amorphous In-Zn oxide (In:Zn = 1:5), Zn atom (neighbours O at 1.97, 2.00 and 2.02 Å; nearest metal Zn at 2.72 Å; 1.91 Å from the defect) with the most spin in its sphere at an O vacancy with one H 2.1 Å away (charge 0; as H on metal; the missing O was bonded to 4 Zn; the metals nearest to the vacant site are Zn at 1.9 Å, Zn at 2.0 Å, Zn at 2.1 Å, Zn at 2.4 Å and Zn at 2.7 Å) by HSE06 on r2SCAN geometries (remark: not checked against measurements; a learned potential made the glass; it may ionize in a larger cell; the isotropic part lacks core polarization; this form is never the stable one in HSE06) -> ⁶⁷Zn Fermi contact coupling constant 322 MHz, principal value of A(⁶⁷Zn) with the smallest magnitude 313 MHz, ⁶⁷Zn hyperfine principal value (intermediate in magnitude) 313 MHz, principal value of A(⁶⁷Zn) with the largest magnitude 339 MHz